Computed values

[DFT-PBEsol] hexagonal InMnNb in P6_3/mmc: formation energy = 0.08 eV/atom
[WC] rhombohedral SbGa4NAs4 in R3m (remark: doubtful: it includes the strain energy of another functional's geometry): formation energy = -0.15 eV/atom
[r2SCAN-L] tetragonal GaRu2W in P4/mmm: formation energy = -0.18 eV/atom
[DFT (r2SCAN)] WIr2Co in Cmcm (remark: doubtful: it includes the strain energy of another functional's geometry): formation energy = -0.21 eV/atom
[optB88-vdW] 3R-MoSSe in R3m: formation energy = -0.85 eV/atom
[DFT (LDA)] rhombohedral SnSc2CdO6 in R3 (remark: doubtful: it includes the strain energy of another functional's geometry): formation energy = -2.79 eV/atom
[DFT (LDA)] orthorhombic ZrSeTe in I2_12_12_1 (remark: doubtful: it includes the strain energy of another functional's geometry): formation energy = -0.63 eV/atom
[vdW-DF-cx] TaNbIr10 in C2/m (remark: doubtful: it includes the strain energy of another functional's geometry): formation energy = -0.41 eV/atom